Calculated properties

Compound, Symmetry, Case, Functional, Result
Mo2Ru2Nb3, R-3m, -, PET-OMAD-S (machine-learned potential), minimum optical phonon frequency ω_min at the Γ point (imaginary modes negative) 117.3 cm⁻¹
InAl5P3Sb3, P3m1, -, GGA-PBEsol, minimum optical phonon frequency ω_min at the Γ point (imaginary modes negative) 28.18 cm⁻¹; direction-averaged lattice contribution to the thermal conductivity at 300 K 10.29 W/(m K); phonon thermal conductivity κph in the plane normal to c at 300 K 13.65 W/(m K); directionally averaged lattice thermal conductivity at 300 K without isotope scattering 10.37 W/(m K)
chalcopyrite-type CuPN2, -, +2.25% axial strain in the [110] direction, r²SCAN, minimum optical phonon frequency ω_min at the Γ point (imaginary modes negative) 107.8 cm⁻¹; κL along the c axis at 300 K 12.49 W/(m K)
CuBiO4, Cmmm, -, GGA-PBEsol, minimum optical phonon frequency ω_min at the Γ point (imaginary modes negative) 112.0 cm⁻¹